With r²SCAN, we obtain for a (01$\bar{1}$3)-oriented surface of Tb$_4$Zr$_2$N$_5$ (terbium zirconium nitride) [P$\bar{3}$m1] a surface energy per unit area of 1.24 J m-2.
Calculations on Ta$_7$O$_{13}$N$_3$ [R3m] with HSE06 yield a formation enthalpy of -2.39 eV atom⁻¹.
Calculations on BaTa$_{16}$Re$_6$Sb$_4$ (barium tantalum rhenium antimonide) [P4/mmm] with r2SCAN+rVV10 yield a formation enthalpy of -0.33 eV atom⁻¹.
Calculations on Nb$_5$VC$_3$ (niobium vanadium carbide) [P31m] with r²SCAN yield a shear modulus of 102 GPa and a modulus of elasticity of 266 GPa.
With r²SCAN, we obtain for TlSc3Ta11C7S14 [R3] a formation enthalpy of -1.10 eV atom⁻¹.
With r2SCAN+rVV10, we obtain for palladium(II) disulfate [Cmcm] a crystallographic density D$_x$ of 3.66 g/cm^3, an energy relative to the most stable decomposition products of 18 meV atom⁻¹ and an E$_{coh}$ of 4.18 eV atom⁻¹.
With r²SCAN, we obtain for He at an interstitial site in FePtP$_6$ (iron platinum phosphide) [P2/c] a change in total magnetic moment of the cell on adding one He atom of 0.00 μ_B.
Calculations on Al$_2$GeTe$_2$ [P$\bar{3}$m1] with r2SCAN+rVV10 yield a compression modulus of 29 GPa.
Calculations on Ta$_2$BSe$_2$ [R$\bar{3}$m] with r2SCAN+rVV10 yield a formation enthalpy of -0.91 eV atom⁻¹.
With r2SCAN+rVV10, we obtain for strontium nitrate [Pa$\bar{3}$] an area-weighted mean surface energy from the Wulff construction of 0.38 J m-2, a percentage area of the main crystallographic form in the equilibrium habit of 59 %, a flatness of the equilibrium crystal habit of 1, an elongation of the Wulff polyhedron of 1, an equilibrium morphology sphericity of 0.93 and an energy of formation of a 5 nm nanocrystal of -1.192 eV atom⁻¹.
With r2SCAN, with faces that a learned potential relaxed and DFT didn't, we obtain for TaSiSb [P4/nmm] a 5 nm particle formation energy from slabs optimized with a machine learning potential rather than DFT of -0.076 eV atom⁻¹.
With r²SCAN, we obtain for H at an interstitial site in intermetallic FeNi$_8$Ga$_3$ [Immm] a binding energy of an extra hydrogen atom to the host lattice of -0.30 eV, an excess volume of the cell with one added H atom over the pristine cell of 2.6 Å3, a change in total magnetic moment of the cell on adding one H atom of 0.06 μ_B and a decrease in total magnetic moment on adding one H atom of -0.06 μ_B.
With r²SCAN, we obtain for Mg2In4SeS7 [Cm] an atomic volume of 22.7 Å^3/atom.
With r²SCAN, we obtain for CoNi3Pt2 [C2/m] a max. atomic moment of 2.09 μ_B, a magnetisation μ$_{0M}$ of 0.78 T, an absolute spin polarisation at the Fermi level of 66 % and an energy of the lowest non-ferromagnetic order relative to the ferromagnetic state of 36 meV per magnetic atom.
Calculations on MgTe [Pm-3n] with r²SCAN yield a magnetic moment of 0.00 μ_B/atom.
Calculations on Rb$_2$GdScO$_4$ (rubidium gadolinium scandium oxide) [P2/m] (gap: HSE06, wavelength: 589, thickness: 500) with r2SCAN+rVV10 yield a computed E$_P$ at the smallest direct gap of 0.19 eV.
Calculations on H at an interstitial site in intermetallic Mg$_{14}$ZnSn [P$\bar{6}$m2] with r²SCAN yield a binding energy of an extra hydrogen atom to the host lattice of -0.09 eV, an excess volume of the cell with one added H atom over the pristine cell of 2.7 Å3 and a change in total magnetic moment of the cell on adding one H atom of 0.00 μ_B.
Calculations on the (21-1) surface of Pt3InSn5 [C2/c] with r²SCAN yield a surface energy per unit area of 0.75 J m-2.
With r²SCAN, we obtain for Sc$_3$Hf$_2$B$_4$N$_3$ (01$\bar{1}$2) [R$\bar{3}$m] a work function φ of 3.39 eV.
Calculations on Ti2Rh3Ga [C2/m] with PBEsol yield a magnetic moment of 0.00 μ_B/atom.
With r²SCAN, we obtain for intermetallic Zr$_4$W$_3$Mo$_3$Re$_2$ (02$\bar{2}$1) [R$\bar{3}$m] a surface energy per unit area of 3.11 J m-2.
With HSE06, we obtain for CaB2C4 [Amm2] a magnetic moment of 0.00 μ_B/atom.
With r2SCAN+rVV10, Reuss's bound at 300 K, we obtain for Cs$_3$VTe$_4$ (cesium vanadium telluride) [Pnma] a r2SCAN-calculated K$_{Reuss}$ at 300 K of 12.1 GPa.
With r²SCAN, we obtain for a (001)-oriented surface of SmTc$_2$Ge$_2$ (samarium technetium germanide) [I4/mmm] a work function φ of 2.58 eV.